First-principles data

rev-vdW-DF2 gives NH2NH adsorbed on the (10-15) surface of Ru precovered with 1.2 chd per nm² (1.69 nm² cell, chd: 1,3-cyclohexadiene) a shortest N-Ru distance (adsorbate N, surface Ru) of 2.12 Å, an intra-adsorbate N–H bond length of 1.03 Å and an adsorbate N–N bond length of 1.46 Å.
DD-RSH-CAM gives C_Cd in ordered Mg0.75Cd0.25Te (P-43m, cubic) (atomically ordered alloy) a nearest-neighbor C-Te distance (charge state +2) of 2.25 Å, a C displacement from the ideal lattice site, charge state +2 of 0.05 Å, a nearest-neighbor C-Te distance (charge state +1) of 2.33 Å, a C displacement from the ideal lattice site, charge state +1 of 0.03 Å, a nearest-neighbor C-Te distance (charge state -1) of 2.14 Å and a C displacement from the ideal lattice site, charge state -1 of 1.77 Å.
ωB97M-V/SMD//B3LYP-D4 with no outer waters gives aqueous [Pb(SO4)2(H2O)3]²⁻ (roughly square pyramidal, singlet, ligand bound by 2 sulfuryl O; ligand, in any protonation state: sulfate) a partial charge on Pb from IAO population analysis of 1.27 e, an average charge of one SO4 ligand from intrinsic atomic orbital analysis of -1.65 e, a mean IAO partial charge on the H₂O ligands of 0.01 e and a max q_IAO(H) of 0.411 e.
r²SCAN predicts that an unsupported (110) film with a thickness of 1.06 nm, made of OsAl (Pm-3m, cubic) (5-monolayer film, J ∥ [001], 300 K) (remark: not checked against measurements) has a Sharvin conductance per unit width of 15.5 G₀/nm, a specific ballistic conductance Gb/A of 1.14 ×10¹⁵ S/m², a conductance per unit cross section relative to bulk in the ballistic limit of 0.903 and a σ/σ_bulk (same constant τ) of 0.650.
HSE06 on r2SCAN geometries predicts that an O atom (bonded to 2 In and 2 Zn at 2.04 to 2.22 Å) in amorphous indium-zinc oxide (1:1 In:Zn) (quenched structure 5, no defects) (remark: such values missed their lab check; a learned potential made the glass) has an oxygen-17 quadrupolar coupling C_Q of 1.74 MHz.
r2SCAN+rVV10 gives ZrO2 with the monoclinic P21/c structure, Tb acceptors on 18.8% of the cation sublattice, O-site vacancies (4.69%) providing charge compensation (stress-free, Zr26Tb6O61 SQS supercell, one configuration) a mean Z* of Tb of 3.95 e, a mean Z* of Zr of 5.20 e and a mean Z* of O of -2.61 e.
ωB97X-D3(BJ) gives gaseous Ti(C5Me5)H3⁺ (doublet, rearranged, cation of: trihydrido(pentamethylcyclopentadienyl)titanium) a ZPE correction of 6.742 eV.
r2SCAN+rVV10 predicts that a C atom (bonded to 3 H and C; one of 4 alike) of intact adsorbed Hf(NEtMe)4 on clean MgO(100) surface (adsorption density 0.71 nm⁻²) has a bond length d(C-H) of 1.09 Å, a bond length d(C-C) of 1.53 Å and a vertical offset Δz from the highest non-H atom of the pre-adsorption surface of 3.2 Å.
r²SCAN predicts that tetragonal (P42/nmc) Hf0.75Zr0.25O2:Ba with Ba at a cation-site fraction of 3.12% and compensating V_O at an O-site fraction of 1.56% (stress-free, Hf23Zr8BaO63 SQS supercell, one configuration) (remark: the same calculation in r2SCAN+rVV10 missed its lab check; the tetragonal cell is distorted, and is tetragonal only on average) has an energy relative to the polar o-phase (Pca2_1) of 50.7 meV per formula unit.
rev-vdW-DF2//r2SCAN+rVV10 predicts that the reaction O(surface) + 2 HF(g) → 2 F(surface) + H2O(g) on initially bare tetragonal SrTiO3(001), TiO2-ended, after replacing 7.4 O per nm² by 2 F each (1.21 nm² cell) (remark: not checked against measurements; a rebuilt layer, which a real surface needn't reach; the slab may be too thin) has a mean reaction energy between zero coverage and this coverage of -1.96 eV and an interval-averaged reaction energy (coverage from 5.0/nm² to the current coverage) of -1.55 eV.
r2SCAN+rVV10 gives the band of the Ir-C stretch of CH2 bonded to C and Ir (one mode per cell) at the reacting site after the step ZnEt2 → ZnEt* + Et* on bare Ir(111) (1.0 nm² cell) (remark: noisy force constants; the product may have lower forms) a longitudinal interatomic force constant (Cartesian IFC) of the bond of 6.4 eV/Å².
ωB97M-V/SMD//B3LYP-D4 gives the second transition state in the aqueous cleavage of the Si-Si bond of SiHF2-SiH3 (a cluster model of silicon) by water (helped by NH3) (3 further explicit waters, etchant at 1 mol/L, associative path; at this point: Si-Si breaks) a Wiberg bond index of the Si–Si bond to the leaving group of 0.26, an IAO atomic charge at the Si centre of 1.69 e and an IAO charge q(Si) of the leaving atom of -0.24 e.
r2SCAN+rVV10 predicts that C-doped Pca2₁ ZrO2 with C substituting on 3.12% of the anion sublattice and compensating O vacancies on 3.12% of O sites (σ = 0, Zr32C2O60 supercell) has an orientationally averaged static dielectric constant, clamped cell of 27.0, a clamped static relative permittivity along a (long axis) of 22.3, a static relative permittivity εr along the b axis at constant strain of 27.9 and an εcc(0) at fixed strain, c being the polar axis of 30.7.
PBEsol on HSE06 geometries predicts that the H_i–Cd_Ga center in GaP (charge -1, spin 1/2, about C3v symmetry, nucleus: Ga with 4 P at 2.35 to 2.37 Å and 1 H at 2.57 Å, 2.57 Å from the atom with the most spin, mean of 3 alike) (remark: this charge is never the stable one; the isotropic part lacks core polarization) has a Fermi contact term for ⁶⁹Ga of 412 MHz and a dipolar hyperfine coupling T(⁶⁹Ga) (A∥ = A_iso + 2T) of 7.03 MHz.
r²SCAN gives Ti_Cu in cuprite Cu2O a Q_Bader(Ti), q = 0 of 1.64 e.
HISS gives an O vacancy in amorphous InGaZnO4 of low density (4.75 g/cm³) (168-atom sample no. 2, Fermi level at the conduction band minimum, against ½O2) (remark: a learned potential made the glass; not checked against measurements) an E_f at the most stable site (q = +2) of 3.63 eV.
r²SCAN gives Fe_Al in ordered AlSb0.125As0.875 (F-43m, cubic) (ordered alloy, 16e site, 3 As + 1 Sb neighbours at a mean 2.49 Å) a nearest-neighbor Fe-As distance (charge state 0) of 2.43 Å, a Fe displacement from the ideal lattice site, charge state 0 of 0.10 Å, a nearest-neighbor Fe-As distance (charge state -1) of 2.43 Å and a Fe displacement from the ideal lattice site, charge state -1 of 0.11 Å.
HSE06 predicts that the V_O–Zr_Hf center in ferroelectric orthorhombic HfO2 (charge -1, spin 1/2, on the O site with 4 Hf at a mean 2.18 Å, about C1 symmetry, nucleus: O with 3 Hf at 2.02 to 2.17 Å, 5.48 Å from the atom with the most spin) (remark: the electron may be partly the host's own) has an isotropic part of the ¹⁷O hyperfine tensor of -6.70 MHz, a ¹⁷O anisotropic hfi parameter (A∥ − a)/2 of -0.85 MHz, a ¹⁷O quadrupolar coupling constant CQ of 1.77 MHz, a quadrupolar asymmetry parameter ηQ of 0.59, a spin-up minus spin-down electron count in the atom's Voronoi cell of 0.007 electrons and a s-orbital spin population in the atom's PAW sphere of 0.001 electrons.
PBEsol predicts that randomly distributed Ir_Al substitutional defects in Al (Fm-3m, cubic) (c = 2.9/100 per lattice site) has a typical Ir–Ir nearest-neighbor distance of 4.34 Å, a typical dNN(Ir→Al) of 2.70 Å and a typical Al–Al nearest-neighbor distance of 2.79 Å.
HSE06 on r2SCAN geometries gives an O atom (bonded to 2 Ga and 2 Zn; to 1 Ga and 2 Zn without the defect; 3.21 Å from the defect) at interstitial H (charge -1; as a hydroxyl; nearest metals Zn at 2.2 Å, Zn at 2.4 Å, Ga at 2.4 Å, Zn at 2.7 Å and Zn at 2.8 Å) in amorphous InGaZnO_x (In/Ga/Zn molar ratio 1/3/6) (remark: such values missed their lab check; a learned potential made the glass; metals trap two of the electrons, and in HSE06 such forms are almost never as stable as charge +1; includes a lasting rearrangement of the glass) an oxygen-17 quadrupolar coupling C_Q of 1.53 MHz.
r2SCAN+rVV10 predicts that the reaction O(surface) + 1/2 S2(g) → S(surface) + 1/2 O2(g) on initially clean a-Al2O3 with substitutional S_O at an areal density of 0.9 nm⁻² (1.11 nm^2 surface supercell) (remark: not checked against measurements; one patch of a glass that a learned potential made) has a mean reaction energy between zero coverage and this coverage of 1.85 eV.
r²SCAN gives an O atom (bonded to 2 Ga and 1 Zn; 3.14 Å from the defect) at interstitial H (charge -1; as a hydroxyl; nearest metals Ga at 2.4 Å, Ga at 2.5 Å, Ga at 2.5 Å, Ga at 2.6 Å and Zn at 2.6 Å) in amorphous gallium-zinc oxide (5:1 Ga:Zn) (remark: such values missed their lab check; a learned potential made the glass; metals trap two of the electrons; includes a lasting rearrangement of the glass) an oxygen-17 quadrupolar coupling C_Q of 6.02 MHz and a ηQ of 0.40.
HSE06-D3//r2SCAN+rVV10 gives SiH3(NMe2) adsorbed on Ge(100)-(2×1), with one SH and one H on each dimer, and every SH on the same side of the row (coverage 0.78 per nm², reacted: SiC2H10N (with H from the surface, unbound)) (remark: not checked against measurements; other products may be lower) an energy change on reactive adsorption of the gas-phase molecule (negative if exothermic) of -0.72 eV.
DD-r2SCAN predicts that the O_i–Ti_Si center in 4H-SiC (P63mc, hexagonal) (minimum-energy configuration at every charge state) (remark: not checked against measurements) has a lowest principal elastic dipole moment at charge -2 and EF = Ev (positive sign: defect expands the lattice) of 19.0 eV, an intermediate principal component of the defect elastic dipole in charge state -2, Fermi energy at the valence-band maximum, positive for a defect that expands the host of 20.2 eV and a maximum eigenvalue of the elastic dipole tensor Pij for q = -2 and EF = E_VBM (positive = expansive) of 26.6 eV.